Calculated properties

Boltzmann equation in r²SCAN gives α-TaO(PO4) a wave-like tunneling fraction of the lattice thermal conductivity at 300 K from the Boltzmann transport equation with r2SCAN of 2.00 %, a max/min LTC anisotropy at 300 K (DFT-r2SCAN + BTE) of 1.42, a minimum principal component of κph(300 K) from the BTE at the r²SCAN level of 8.97 W/(m K), a r2SCAN BTE mode-averaged phonon linewidth normalized by frequency at 300 K of 1.30 % and a lattice thermal conductivity (κxx + κyy + κzz)/3 at 300 K in r2SCAN of 11.48 W/(m K).
DFT (r2SCAN) gives a (10-11) slab of PaNb3O6 [R-3] a γ_surf of 0.88 J/m^2.
DFT (r2SCAN) gives SrPbLa2Ni2Ru2O12 [P1] a formation energy from the elements of -2.10 eV per atom.
r²SCAN+rVV10 predicts that Ga2SnSe3 [P3m1] has a calculated density of 5.07 g cm⁻³, an energy relative to competing phases of 45 meV per atom and a cohesive energy per atom of 3.50 eV per atom.